harmonic transition-state theory on r2SCAN+rVV10//rev-vdW-DF2 predicts that the reaction chd* → cyclo[CH2CHCHCHCHCH]* + H* on Rh(111) precovered with 1.9 (Cp) per nm² (1.57 nm² cell, chd: 1,3-cyclohexadiene) (remark: the same calculation in rev-vdW-DF2 missed its lab check on clean surfaces' barriers; the slab's lower magnetic state isn't used; may be too fast, as any rise to the separated fragments isn't counted) has a log10(kf/s⁻¹) at 200 °C of 10.4, a log10(kf/s⁻¹) at 300 °C of 10.8 and a log10(kf/s⁻¹) at 400 °C of 11.2.

harmonic transition-state theory on optB88-vdW//rev-vdW-DF2 predicts that Mo((CH₃)₃CN)2Cl₂(ads) → Mo((CH₃)₃CN)2Cl(ads) + Cl(ads) on the Mo(110) surface precovered with 14.3 Zn atoms per nm² (surface cell area 1.75 nm²) (remark: the same calculation in rev-vdW-DF2 missed its lab check on clean surfaces' barriers; an adsorbed state may be short-lived; may be too fast, as any rise to the separated fragments isn't counted) has a log10(kf/s⁻¹) at 200 °C of 12.3, a log10(kf/s⁻¹) at 300 °C of 12.3 and a log10(kf/s⁻¹) at 400 °C of 12.4.